DFT results

| crystal | theory | remark | activation energy Ea (reference: reactants adsorbed separately) [eV] |
|---|---|---|---|
| conversion of adsorbed Rh(CH2CHCHCH2) and adsorbed oxygen into adsorbed Rh(CH2CHCHCH) and adsorbed OH on Rh(111) | optB88-vdW//rev-vdW-DF2 | the same calculation in rev-vdW-DF2 missed its lab check | 1.57 |
| SiCl* + H* → HCl* + Si* on NbSi2 (10-12), Si-terminated surface | r2SCAN+rVV10//rev-vdW-DF2 | the same calculation in rev-vdW-DF2 missed its lab check | 2.05 |